Within GGA-PBEsol, an indium-for-platinum substitution (In(Pt)) in Ca₇CuPt₂O₁₂ (space group C2, no. 5) (1 in 4) is found to have a net spin magnetisation per cell of 1 μ_B and a largest local spin magnetic moment μ_spin of 0.505 μ_B.
The (110) surface of ThCl4 (space group I41/a) (9.1 Å film) was studied in PET-OMat-S (machine-learned potential), where its γ_surf equals 0.1 J m⁻².
A neutral nitrogen interstitial (Nᵢ) in AgAl₂Te₄ (space group P-42m, no. 111) (28-atom cell, from the pure elements) was studied in r2SCAN meta-GGA, where its formation enthalpy equals 0.8 eV.
A neutral copper vacancy (V(Cu)) (site 2 of 2) in TiCu₃S₄ (space group I-42m, no. 121) (32-atom cell) was studied in HSE06 hybrid DFT, where its average DOS within approximately ±0.4 eV of the Fermi level equals 0.613 states/eV per atom.
Within HSE06 hybrid DFT, NaAlP2S6 (space group Fdd2) is found to have a theoretical width of the largest electronic gap close to EF of 3.707 eV and a theoretical highest occupied to lowest unoccupied eigenvalue gap of 3.707 eV.
Mg₃HfTiMnN₆ (space group C2, no. 5) was studied in DFT-LDA, where its largest local spin magnetic moment μ_spin equals 2.604 μ_B.
Within r2SCAN meta-GGA, a neutral tellurium vacancy (Vac(Te)) (site 4 of 4) in MoVTe₄ (space group P-3m1, no. 164) (36-atom cell) (remark: doubtful: the moment doesn't fit the electron count, so bands are partly filled on this k-mesh) is found to have a net spin magnetisation per cell of 8.108 μ_B and a largest local spin magnetic moment μ_spin of 1.268 μ_B.
The (110) surface plane of Fe₈Co (space group I4/mmm, no. 139) (11.9 Å film) was studied in PBEsol+DMFT, where its max. long-lived d moment (PM state) equals 2.450 μ_B and its maximum equal-time d-shell moment equals 2.708 μ_B.
FePd₂Pt₂ (space group Cm, no. 8) was studied in MACE-MPA-0 (machine-learned potential), where its bulk modulus K equals 202 GPa.
The (100) surface plane of In₂AlAs₃ (space group C2, no. 5) (18.9 Å film) was studied in HSE06 hybrid DFT, where its conduction band minimum below the vacuum level equals 4.0 eV.
A palladium-for-aluminum substitution (Pd(Al)) in Co₂AlSi₂ (space group P-3m1, no. 164) (1 in 6) was studied in r2SCAN meta-GGA (remark: doubtful), where its energy of substitution equals 1.9 eV.
A tin-for-hafnium substitution (Sn(Hf)) in HfTe₃ (space group P2₁/m, no. 11) (12.5% Sn) was studied in r²SCAN+rVV10 (remark: doubtful), where its average DOS within approximately ±0.4 eV of the Fermi level equals 0.375 states/eV per atom.
YCu₆O₈ (space group Fm-3m, no. 225) was studied in PBEsol+DMFT, where its max. long-lived d moment (PM state) equals 0.548 μ_B and its maximum equal-time d-shell moment equals 0.901 μ_B.
A (110) film of RbK4F5 (about 11 Å thick ({321} on the underlying cubic axes), with Tl for the outermost K) was studied in HSE06 hybrid DFT, where its ionization potential equals 7.0 eV.
The (110) surface plane of BaZrWN₄ (space group P2₁/m, no. 11) (8.0 Å film) was studied in HSE06 hybrid DFT (remark: doubtful: the cells may differ in a second way, such as a distortion that only some of them made, so their differences needn't come from the stated change), where its ionization potential equals 4.2 eV.
The (010) surface of BaSrCdAs2 (space group Cmc21) (8.7 Å film) was studied in r2SCAN meta-GGA, where its theoretical minimum direct band gap equals 0.970 eV.
Within HSEsol, a 2D slab of HfSnPtSe₆ (space group Cm, no. 8) (1 layer) is found to have a conduction band minimum below the vacuum level of 4.7 eV.
Within r2SCAN meta-GGA, neutral antisite gallium on the aluminum sublattice (Ga(Al)) (next to 4 Sb) in Ga₄Al₂AsSb₅ (space group P1, no. 1) (36-atom cell) is found to have a mean outward displacement of first-shell atoms from the defect site of -0.012 angstrom and a largest displacement of a host atom of 0.014 angstrom.
Within GGA-PBEsol, a selenium-for-nitrogen substitution (Se(N)) in TaMoN (space group P4/nmm, no. 129) (1 in 8) is found to have an energy of substitution of 5.4 eV.
Within r²SCAN+D3(BJ), a 2D slab of Ca₂FeO₃Br (space group P4/nmm, no. 129) (1 layer) (remark: not the ground state) is found to have a theoretical electronic band gap of 0.0 eV.
The (110) surface plane of Ir₃Pt (space group P4/mmm, no. 123) (3.8 Å film) was studied in HSE06 hybrid DFT (remark: doubtful: it includes the strain energy of another functional's geometry), where its γ_surf equals 2.9 J m⁻².
Within SevenNet-0+D3(BJ) (machine-learned potential), a 2D slab of ZrSn₄S₂Se₈ (space group Cm, no. 8) (1 layer) is found to have a cleavage energy Ecl of 0.3 J m⁻².
A film with its surfaces parallel to the (100) planes of Ca₃Mg₂Al₇ (about 14 Å thick (on the ordered crystal's own axes), with Sn for the outermost Al) was studied in r2SCAN meta-GGA (remark: doubtful: a label or description may not fit the structure that was computed), where its electron work function equals 3.4 eV.
BaY₂NiO₅ (space group Immm, no. 71) was studied in HISS (remark: not the ground state), where its magnetic moment per atom equals 0.2 μB/atom.